Calculated properties

- oxygen vacancy near the GeO2/Ge(001) interface, layer: amorphous GeO2, distance from interface 1: 0.4 Å, bonded atoms: 2 Ge: r²SCAN (remark: one site in one model; one charge is only metastable; not converged with the cell's size; the same calculation in HSE06 missed its lab check) transition level above valence band of Ge (+2/+1) -0.38 eV, transition level above valence band of Ge (+2/0) -0.50 eV